With r²SCAN + transition-state theory with a kT/h prefactor, we obtain for near-interfacial V_O in an amorphous SiO2/InGaZnO4 bilayer, both layers amorphous (5.9 Å into the amorphous SiO2 from interface 2, total charge 0, reaction: Si-Si + HF → Si-F + H-Si) (remark: one path at one site in one model; may include a change elsewhere in the stack; not checked against measurements) a log10 of the ZPE-corrected reverse rate constant in s⁻¹ at 125 °C of -11.8 and a log10 of the ZPE-corrected reverse rate constant in s⁻¹ at 400 °C of -1.5.
With r²SCAN + transition-state theory with a kT/h prefactor, we obtain for a dangling bond on an As atom back-bonded to one As, one Ga and one In, near the interface between Al2O3 and In0.5Ga0.5As(001) terminated by As (1.4 Å into the In0.5Ga0.5As from interface 2, the lower As-terminated (001) face of In0.5Ga0.5As against Al2O3, total charge +1, reaction: As-H + H in a bond of the channel → bare As + H2) (remark: one path at one site in one model; the bonds that change differ from those named; more than one step, with one saddle converged; the products have a lower arrangement; not checked against measurements) a log10 of the ZPE-corrected reverse rate constant in s⁻¹ at 125 °C of 2.2 and a log10 of the ZPE-corrected reverse rate constant in s⁻¹ at 400 °C of 6.8.
With RPBE + transition-state theory with a kT/h prefactor, we obtain for a Si dangling bond with three Si back-bonds near the SiO2/Si0.75Ge0.25(001) interface, the Si0.75Ge0.25 strained to Si (0.8 Å into the Si0.75Ge0.25 from interface 2, total charge 0, reaction: Si• + HF → Si-F + H) (remark: one path at one site in one model; the released atom ends up bonded, not free; the products have a lower arrangement; not checked against measurements) a log10 of the ZPE-corrected reverse rate constant in s⁻¹ at 125 °C of -1.1 and a log10 of the ZPE-corrected reverse rate constant in s⁻¹ at 400 °C of 4.9.
Calculations on an O₂Si≡Si• centre near the SiO2/Si(001) interface, model 2 (0.9 Å into the amorphous SiO2 from interface 1, total charge 0, reaction: Si-H + HF → Si-F + H2) with HSE06 + transition-state theory with a kT/h prefactor (remark: one path at one site in one model; not checked against measurements) yield a log10 of the ZPE-corrected reverse rate constant in s⁻¹ at 125 °C of -21.8 and a log10 of the ZPE-corrected reverse rate constant in s⁻¹ at 400 °C of -7.4.